Calculated properties

Q: What does r2SCAN give for Hf$_{2}$AlSi in Amm2, orthorhombic?
A: The incompressibility is 139 GPa.

Q: What does r2SCAN give for Hf$_{3}$ZrN$_{4}$ in Pm$\bar{3}$m, cubic?
A: The incompressibility is 279 GPa.

Q: What does r2SCAN give for KNaLaNbO$_{5}$ in P4/nmm, tetragonal?
A: The incompressibility is 79 GPa.

Task: estimate the r2SCAN result for Ni$_{7}$Si in Fm$\bar{3}$m, cubic.
Answer: incompressibility 224 GPa